DFT results

## GaAlO₃ (gallium aluminum oxide) (space group R-3c)
DFT-LDA results
remark: doubtful: it includes the strain energy of another functional's geometry
ΔH_f: -2.69 eV per atom

## La₂PdCoSi₄ (lanthanum palladium cobalt silicide) (space group Amm2)
PET-OMat-S (machine-learned potential) results
ΔH_f: -0.70 eV per atom

## Fe₂NiSi (iron nickel silicide) (space group F-43m)
PET-OMat-S (machine-learned potential) results
ΔH_f: -0.31 eV per atom

## ZrPdTe₄ (zirconium palladium telluride) (space group P2/m)
WC results
remark: doubtful: it includes the strain energy of another functional's geometry
ΔH_f: -0.50 eV per atom

## Sn₃P₄ (tin phosphide) (space group P6₃/m)
DFT-LDA results
ΔH_f: 0.29 eV per atom

## In₂AlSb₃ (indium aluminum antimonide) (space group C222)
DFT-LDA results
ΔH_f: -0.11 eV per atom

## Mn₆InZnN₂ (manganese indium zinc nitride) (space group P4/mmm)
SevenNet-0 (machine-learned potential) results
ΔH_f: -0.21 eV per atom

## Sr-Mg compound SrMg₂ (space group P6₃/mmc)
r2SCAN+SOC results
remark: doubtful: it includes the strain energy of another functional's geometry
ΔH_f: -0.10 eV per atom
observed: formation enthalpy = -21.3 kJ/mol, or -0.0737 eV/atom (Laves phase)

## YScAlN₃ (yttrium scandium aluminum nitride) (space group P3m1)
DFT-LDA results
remark: doubtful: it includes the strain energy of another functional's geometry
ΔH_f: -1.83 eV per atom

## Mn₇CdO₁₂ (manganese cadmium oxide) (space group Im-3)
PBE+U results
ΔH_f: -1.89 eV per atom

## VTaGe₄ (vanadium tantalum germanide) (space group Pmc2₁)
DFT-LDA results
ΔH_f: -0.18 eV per atom

## Cr₃Ru₃P₂ (chromium ruthenium phosphide) (space group Pm)
DFT (PBE) results
remark: doubtful: it includes the strain energy of another functional's geometry
ΔH_f: -0.06 eV per atom

## ordered Al₀.₅Ga₀.₅P₀.₂₅As₀.₇₅ (space group Pm)
DFT (PBEsol) results
ΔH_f: -0.39 eV per atom

## cubic double perovskite Ba₂BiO₆Ta
r2SCAN meta-GGA results
remark: doubtful: it includes the strain energy of another functional's geometry
ΔH_f: -2.77 eV per atom

## Ni-Au-Pb compound Ni₂AuPb (space group Fm-3m)
MACE-MPA-0 (machine-learned potential) results
ΔH_f: 0.14 eV per atom

## Al₅BIn₂N₈ (space group P3m1)
MACE-MPA-0 (machine-learned potential) results
ΔH_f: -0.83 eV per atom

## yttrium scandate (YScO₃) (space group R-3)
DFT (PBEsol) results
ΔH_f: -3.62 eV per atom

## Sr-Mn-In compound SrMnIn₂ (space group P4/nmm)
DFT (PBE) results
remark: doubtful: it includes the strain energy of another functional's geometry
ΔH_f: 0.04 eV per atom

## strontium yttrium niobate (Sr₂YNbO₆) (space group P4/mmm)
DFT-LDA results
remark: doubtful: it includes the strain energy of another functional's geometry
ΔH_f: -3.48 eV per atom

## BiFS₂Sr (space group P4/nmm)
r2SCAN+D4 results
remark: doubtful: it includes the strain energy of another functional's geometry
ΔH_f: -2.05 eV per atom

## titanium orthosilicate (TiSiO₄) (space group P-6m2)
DFT (PBE) results
ΔH_f: -2.92 eV per atom

## ClCs₂F₆Pb (space group Fm-3m)
PET-MAD-S 1.6 (machine-learned potential) results
ΔH_f: -2.20 eV per atom

## ordered Ge₀.₁Si₀.₉ (space group Cm)
PET-MAD-S 1.6 (machine-learned potential) results
ΔH_f: 0.00 eV per atom

## Ta-W compound TaW₂ (space group I4/mmm)
rSCAN results
remark: doubtful: it includes the strain energy of another functional's geometry
ΔH_f: -0.12 eV per atom